compound & space group & system & functional & remark & result \\
\hline
Ta$_{6}$NbPd & Cmmm & - & r2SCAN & - & DOS at the Fermi level (SOC included) 0.82 per eV per atom \\
ordered Ta$_{0.5}$Nb$_{0.5}$Rh & P4/mmm & - & r2SCAN & - & DOS at the Fermi level (SOC included) 0.76 per eV per atom; cohesive energy E$_{c}$ including the spin-orbit interaction 6.57 eV per atom \\
ReTcS$_{4}$ & P$\bar{1}$ & - & r2SCAN+rVV10 & - & Tc NQCC (absolute value) 9.28 MHz; highest Tc NQR frequency 1.51 MHz \\
V$_{6}$MnRh & Amm2 & - & r2SCAN & - & N(E$_{F}$) 0.56 per eV per atom \\
Ba$_{3}$Cu$_{2}$Sn$_{7}$ & Cmmm & Mössbauer hyperfine parameters of 119Sn & r2SCAN & - & mean isomer shift δ with respect to CaSnO$_{3}$ or SnO$_{2}$ 2.33 mm/s \\
elpasolite Cs2KLuF6 & - & - & r2SCAN & - & minimum Lu–F interatomic distance 2.13 Å; minimum K–F interatomic distance 2.55 Å; minimum Cs–F interatomic distance 3.32 Å \\
SrZn2F7 & Cmmm & - & r2SCAN & elastically unstable & stiffness matrix element C$_{44}$ 33.9 GPa; stiffness matrix element C$_{55}$ 18.2 GPa; stiffness matrix element C$_{66}$ -8.5 GPa \\
La$_{3}$MnN$_{5}$ & I4/mcm & - & r2SCAN+SOC & - & manganese orbital moment m$_{orb}$ for S ∥ c -0.011 μB; orbital magnetic moment of manganese with spins along the a axis -0.008 μB \\
rubidium tetrathiotungstate (Rb$_{2}$WS$_{4}$) & Pnma & - & r2SCAN+rVV10 & - & calculated lowest direct bandgap 2.18 eV; calculated E$_{g}$^SOC 2.17 eV \\
RbLaSe2 & R-3m & - & r2SCAN+rVV10 & - & electron density-of-states effective mass 1.5 m₀; electron effective density of states (Nc) at 300 K 4.8e+19 cm^-3; energy offset of the second conduction band from the first 1.01 eV; hole effective mass m$_{p}$* 1.2 m₀; hole DOS effective mass 2.1 m₀; valence band effective density of states N$_{v}$ at 300 K 7.8e+19 cm^-3 \\
Mg13In3 & Amm2 & - & r2SCAN & - & formation enthalpy -0.05 eV per atom \\
KPtSn3 & I4mm & - & r2SCAN & - & average net Bader charge per K atom 0.76 e; average net Bader charge per Pt atom -1.22 e; average net Bader charge per Sn atom 0.15 e \\
KCeI$_{4}$ & C2/m & - & r2SCAN+rVV10 & - & average Bader volume per K atom 23.0 Å³; average Bader volume per Ce atom 22.5 Å³; average Bader volume per I atom 55.4 Å³ \\
Co$_{4}$Ir$_{3}$ & I4/mmm & - & r2SCAN & - & bulk resistivity times mean free path along the axis where the product is largest 26.2 ×10⁻¹⁶ Ω m² \\
BaCo$_{2}$Ga$_{3}$Al$_{6}$ & P6/mmm & - & r2SCAN & - & C$_{abs}$/V of a small sphere in water (400–700 nm) 10 μm²/μm³; C$_{abs}$/V of a small sphere in water (700–1350 nm) 2.7 μm²/μm³ \\
D022 VPt$_{3}$ & - & - & r2SCAN & - & V 3d orbital occupancy per atom 3.8; V 3d-band center vs. E$_{F}$ (occupied states) -2.17 eV; Pt 5d orbital occupancy per atom 8.9; Pt 5d-band center vs. E$_{F}$ (occupied states) -3.72 eV \\